β-Si3N4(0001) with 6.0 F and 6.0 NH per nm², band of the N-H stretch of NH bonded to two Si (9 modes per cell), lateral cell size 1.5 nm² by rev-vdW-DF2 (remark: such values missed their lab check in r2SCAN+rVV10) → intensity-weighted mean harmonic frequency 3428 cm-1
otherwise hydrogen-terminated Si(110) surface, band of the Si-H stretch of SiH bonded to three Si (one mode per cell) at the reacting site before the step SiH2Cl2(g) → SiHCl2* + H* (at two bonded surface atoms (bare Ge and bare Ge)), lateral cell size 1.3 nm² by rev-vdW-DF2 → harmonic frequency 2065 cm-1
polar orthorhombic HfO₂ in No. 29, N at the O position neighboring interstitial H (N_{O}–Hᵢ), charge -2, at a 4-fold site of O, C1 symmetry, local vibrational mode: the 3rd highest of 3 by PBEsol at r2SCAN's lattice → harmonic vibrational frequency 1039 cm-1
amorphous SiO₂ with a surface OH density of 4.1 nm⁻², band of the bend of OH bonded to Si (mixed with the motion of the slab's own bonds; Si-O stretch of OH bonded to Si; one mode per cell) at the reacting site after the step O-H* + SiH2I2 → O-SiH2I* + HI, lateral cell size 1.5 nm² by rev-vdW-DF2 (remark: such values missed their lab check in r2SCAN+rVV10; one small patch, and a learned potential made the glass; the product may have lower forms) → harmonic frequency 940 cm-1
clean α-Al₂O₃(0001) surface, band of the skeletal bend at Al bonded to six O (mixed with the Hf-O stretch of O bonded to three Al and Hf; antisymmetric Al-O stretch of O bonded to three Al and Hf; one mode per cell) at the reacting site after the step HfCl4 → HfCl3* + Cl*, lateral cell size 1.4 nm² by GGA-PBEsol (remark: such values missed their lab check in r2SCAN+rVV10; the product may have lower forms) → harmonic frequency 743 cm-1
4H-SiC, B at the Si position neighboring a native C interstitial (B_{Si}–Cᵢ), 4H polytype, charge +1, Cs symmetry, local vibrational mode: the 3rd highest of 5 by RPBE at r2SCAN's lattice → harmonic vibrational frequency 1078 cm-1